With optB88-vdW//rev-vdW-DF2, we obtain for (CH3)3CNH2* → (CH3)3CNH* + H* on Mo(110) already carrying 10.7 × 10¹⁴ O adatoms/cm² (periodic surface cell of 1.12 square nanometres) (remark: the same calculation in rev-vdW-DF2 missed its lab check on clean surfaces' barriers; the layer has a lower arrangement that the search missed; the barrier may be too high, as the path starts above the reactants' lowest state; the layer rearranges into a higher form than its reference, and a lower one may exist; any barrier to entering the layer is left out) a transition-state energy referenced to the vapor-phase reactant of -0.13 eV. Calculations on a Ga atom (neighbours O at 1.79, 1.83 and 1.84 Å; nearest metal Ga at 2.75 Å; 2.03 Å from the defect) at an O vacancy holding one H (charge 0; as H on metal; the missing O was bonded to 1 In and 2 Ga; nearest metals Ga at 2.0 Å, Ga at 2.3 Å, In at 2.4 Å, In at 2.7 Å and In at 3.5 Å) in amorphous In-Ga oxide (In:Ga = 1:1) with LAK on r2SCAN geometries (remark: a learned potential made the glass; this form is never the stable one in HSE06) yield a s-orbital spin population in the atom's PAW sphere of 0.036 electrons, a p-electron spin moment of the atom within its PAW sphere of 0.069 electrons and a d-orbital spin population in the atom's PAW sphere of 0.018 electrons. With DD-PBE0 on HSE06 geometries, we obtain for the Cu-Ge pair (Cu_i–Ge_Si) in alpha-quartz SiO2 (charge +2, spin 1/2, about C1 symmetry, nucleus: Ge with 4 O at 1.68 to 1.81 Å, part of the defect, 2.84 Å from the atom with the most spin) (remark: the isotropic part lacks core polarization) an a_iso(⁷³Ge) of 1.54 MHz and a ⁷³Ge anisotropic hf coupling A_aniso (A∥ = A_iso + 2A_aniso) of 0.06 MHz. Calculations on MgZnO2 in space group Pmc2₁ with 3.12% W substitution on the Mg sublattice, 6.6×10²⁰ cm⁻³ (ordered alloy, neutral dopants (periodic supercell), pristine r2SCAN lattice, site symmetry Cs, spin-orbit coupling excluded) with LAK on r2SCAN geometries (remark: the same calculation in HSE06 missed its lab check; another form is close in energy, and other methods may prefer it) yield an optical bandgap increase with EF raised rigidly in the undoped host bands to give the same electron count of 0.746 eV, an optical effective mass of the undoped host in the rigid-band approximation at the same electron concentration of 0.441 m_e and an unscreened plasma energy Ep for an equal density of conduction electrons in the frozen band structure of the undoped crystal of 1.44 eV. Calculations on Be at the Ga position (Be_Ga) in hexagonal GaN (C3v-symmetric defect, net charge -1) with r²SCAN yield a mean Be–N distance (defect Be to 4 N neighbours) of 1.826 Å and a net integrated spin magnetization of 0 μB. Calculations on the SiH2Cl–H bond-breaking step SiH3Cl* → SiH2Cl* + H* on Si-terminated CoSi2(111) with 1.8 PF3 nm⁻² preadsorbed (periodic surface cell of 1.12 square nanometres) with r2SCAN+rVV10//rev-vdW-DF2 (remark: the same calculation in rev-vdW-DF2 missed its lab check on clean surfaces' barriers; the saddle is mainly another motion than the bond's breaking; DFT didn't follow the whole path; the clean surface's value is doubtful) yield an ETS(covered) − ETS(clean), both relative to the gas phase of 0.17 eV. With HISS, we obtain for N_i point defect near the interface of a-Al2O3 on a-InGaZnO4 (1.1 Å into the amorphous InGaZnO4 from interface 1, bonded to 1 Ga + 2 O at charge +3, bonded to 1 Al + 1 Ga + 1 O + 1 Zn at charge -1) (remark: one site in one model; the same calculation in HSE06 missed its lab check) an effective U for charge state +1 of 0.41 eV and an effective U for charge state 0 of 0.35 eV. Calculations on Os at the Ga position (Os_Ga) in monoclinic Ga2O3 (Ga site type: 6 × O at mean 2.00 Å, spin polarization 3 μB at q = +2 and 2 μB at q = +1) with r²SCAN (remark: this method missed its lab check) yield an E(2+/+) - E_VBM of 1.22 eV and an E_CBM - E(2+/+) of 1.81 eV. With rev-vdW-DF2, we obtain for an ordered monolayer of the alkyne C6H10 (R-C≡CH → RCC* + ½ H2, R = butyl) on adsorbate-free Ta(110) surface (4.35 molecules/nm², 1 per cell) (remark: this kind of calculation missed its lab check; such changes were mostly too negative) a work function shift relative to the uncoated surface of -0.99 eV. Calculations on the Co-In pair (Co_i–In_Si) in c-Si (charge 0, spin 1, about C3v symmetry, nucleus: Si with 4 Si at 2.33 to 2.39 Å and 1 Co at 2.46 Å, 2.46 Å from the atom with the most spin, mean of 3 alike) with HSE (remark: the isotropic part lacks core polarization) yield an eigenvalue of A(²⁹Si) closest to zero of -4.88 MHz, an intermediate-magnitude principal value of the ²⁹Si hyperfine tensor of -6.26 MHz and a largest-magnitude principal component of A(²⁹Si) of -7.59 MHz. With rev-vdW-DF2, we obtain for Ru(hfac)2(CO)2 adsorbed on Ru(0001) precovered with 5.0 O per nm² (1.59 nm² cell, hfac: hexafluoroacetylacetonate) a longest ruthenium-oxygen bond length in the adsorbate of 2.16 Å, a longest intra-adsorbate C-C bond length of 1.54 Å and a longest carbon-fluorine bond length in the adsorbate of 1.40 Å. Calculations on an isolated [0001] nanowire with a diameter of 0.95 nm, made of VSi2 (P6222) (V12Si24 per period, 36 atoms in total) with PBEsol on rescaled r2SCAN geometries (remark: not checked against measurements) yield a formation energy per atom relative to the parent bulk crystal at 0 K of 0.804 eV/atom and an excess energy normalized by the nominal surface area at 0 K of 2.46 J/m^2. Calculations on the gas-phase ion-pair formation e⁻ + PtHMe(cod) → PtH(cod)⁺ + CH3⁻ + e⁻ (cod: 1,5-cyclooctadiene) with ωB97M-V//ωB97X-D3(BJ) (remark: not checked against measurements) yield a thermochemical threshold at 0 K of 9.12 eV. With r²SCAN, we obtain for an In atom (with a share of the trapped electrons; neighbours O at 2.07, 2.22, 2.23 and 2.34 Å; H at 1.70 Å; nearest metal Ga at 2.88 Å; 1.7 Å from the defect) at an O vacancy with one H 2.3 Å away (charge -1; as H on metal; the missing O was bonded to 4 In; the metals nearest to the vacant site are Ga at 1.6 Å, In at 2.2 Å, In at 2.3 Å, In at 2.6 Å and In at 3.7 Å) in amorphous indium-gallium oxide (3:1 In:Ga) (remark: not checked against measurements; a learned potential made the glass; it may ionize in a larger cell; metals trap two of the electrons, and in HSE06 such forms are almost never as stable as charge +1; without the cell's charged background, about 0.2 eV higher per unit of positive charge; with the core hole its sign may differ) an initial-state In 1s core-level shift (CLS) from the mean In binding energy in the defect-free film of 0.68 eV and a defect-induced initial-state shift in the In 1s binding energy of the same atom of 0.54 eV. With r2SCAN on HSE06 geometries, we obtain for antisite In on the P sublattice (In_P) in zinc-blende InP (F-43m) (charge 0, spin 1, about C3v symmetry, nucleus: In with 3 P at 2.56 to 2.57 Å and 1 In at 2.65 Å, 2.65 Å from the atom with the most spin) (remark: the isotropic part lacks core polarization; in a test radical the isotropic part was over 25% off the all-electron value) an A_iso(¹¹⁵In) of -107 MHz and an anisotropic ¹¹⁵In hyperfine interaction constant b (A∥ = a + 2b) of -1.81 MHz. Calculations on Zn_1 on monolayer MoSe2 with r2SCAN+rVV10 (remark: this method missed its lab check on metal adatoms) yield an energy change on adsorbing an isolated atom on the surface (negative if bound) of -0.201 eV.